Calculated properties

[HSE06] VCr5 (space group #65): calculated band gap = 0.00 eV
[r²SCAN] (100)-oriented ordered Zr0.5Ti1.5VC3 surface (space group #12), film 13.7 angstroms in thickness: calculated band gap = 0.00 eV
[HISS] (101)-oriented Sr5AgZn4 surface (space group #123), film 11.2 angstroms in thickness: calculated band gap = 0.00 eV
[HSE03] (11-20)-oriented ScNbC2 surface (space group #194), film 4.8 angstroms in thickness: calculated band gap = 0.00 eV